1. the transition state of the gas-phase protolysis Ni(CH2CHCH2)Cp + HBr → Ni(CH2CHCH2)Br + CpH, singlet path: ωB97X-D3(BJ) length of the developing hydrogen–carbon bond 1.31 angstrom, Mayer bond order between the bond-forming H and C atoms 0.52
2. Co(CH2CHCH2)(CO)3 + SiHCl3 → Co(SiCl3)(CO)3 + CH3CHCH2 silylation transition state in the gas phase, singlet path: ωB97X-D3(BJ) length of the developing hydrogen–carbon bond 1.63 angstrom, Mayer bond order between the bond-forming H and C atoms 0.26
3. product complex of the gas-phase protolysis Ni(CH2CHCH2)Cp + HBr → NiCpBr + CH3CHCH2, singlet: ωB97X-D3(BJ) H-C internuclear distance for the bond formed in going from reactants to products 1.10 angstrom, MBO(H–C) for the bond formed during the reaction 0.96
4. intermediate of the gas-phase protolysis Ru(CH3)Cp(CO)2 + CH3OH → Ru(CH3O)Cp(CO)2 + CH4, singlet, in which the incoming O or N is bound to a CO's carbon: ωB97X-D3(BJ) H-C internuclear distance for the bond formed in going from reactants to products 1.10 angstrom, MBO(H–C) for the bond formed during the reaction 0.94
5. the transition state of the gas-phase protolysis MnCp2 + HBr → MnCpBr + CpH, sextet path: ωB97X-D3(BJ) length of the developing hydrogen–carbon bond 1.96 angstrom, Mayer bond order between the bond-forming H and C atoms 0.11
6. the transition state of the gas-phase protolysis Rh(EtCp)(chd) + HI → Rh(chd)I + EtCpH, singlet path; EtCpH: 1-ethylcyclopentadiene, chd: 1,3-cyclohexadiene: ωB97X-D3(BJ) length of the developing hydrogen–carbon bond 1.37 angstrom, Mayer bond order between the bond-forming H and C atoms 0.43
7. first-order saddle point on the gas-phase protolysis pathway from Si(CH3)(OH)3 + H2O to Si(OH)4 + CH4, singlet path: ωB97X-D3(BJ) length of the developing hydrogen–carbon bond 1.34 angstrom, Mayer bond order between the bond-forming H and C atoms 0.46
8. product complex of the gas-phase protolysis WH2Cp2 + HBr → WH2CpBr + CpH, singlet: ωB97X-D3(BJ) H-C internuclear distance for the bond formed in going from reactants to products 1.10 angstrom, MBO(H–C) for the bond formed during the reaction 0.95
9. an intermediate of the gas-phase protolysis Pt(CH3)3Cp + HI → Pt(CH3)2CpI + CH4, singlet, whose only reacting bonds are the old Pt-C and the new H-C: ωB97X-D3(BJ) H-C internuclear distance for the bond formed in going from reactants to products 1.15 angstrom, MBO(H–C) for the bond formed during the reaction 0.72
10. transition state of the gas-phase protolysis Pt(CH3)2Cp(OH) + H2O → Pt(CH3)Cp(OH)2 + CH4, singlet path: ωB97X-D3(BJ) length of the developing hydrogen–carbon bond 1.31 angstrom, Mayer bond order between the bond-forming H and C atoms 0.50
11. first-order saddle point on the gas-phase protolysis pathway from Ga(CH3)2F + HF to Ga(CH3)F2 + CH4, singlet path: ωB97X-D3(BJ) length of the developing hydrogen–carbon bond 1.45 angstrom, Mayer bond order between the bond-forming H and C atoms 0.40
12. reactant complex of the gas-phase protolysis Ir(cod)Cp + HCOOH → Ir(HCOO)(cod) + CpH, singlet; cod: 1,5-cyclooctadiene: ωB97X-D3(BJ) H-C internuclear distance for the bond formed in going from reactants to products 2.65 angstrom, MBO(H–C) for the bond formed during the reaction 0.03
13. the transition state of the gas-phase protolysis Ti(N(CH3)2)3Cp + HCOOH → Ti(N(CH3)2)3(HCOO) + CpH, singlet path: ωB97X-D3(BJ) length of the developing hydrogen–carbon bond 1.41 angstrom, Mayer bond order between the bond-forming H and C atoms 0.46